Computed values

DFT-HSE06 run on Be₂Ga₄Sn₂SiO₁₄ (space group No. 144) finished: magnetic moment = 0.0 μB per atom
r2SCAN+U run on K₃MoO₄ (space group No. 11) (remark: the magnetic order is undecided) finished: magnetic moment = 0.1 μB per atom
r2SCAN+rVV10 run on MgCdZn2Te4 (space group Pm) finished: magnetic moment = 0.0 μB per atom
r2SCAN+rVV10 run on TmZrPtAgSn₂ (space group No. 160) (remark: 4f moments left out) finished: magnetic moment = 0.0 μB per atom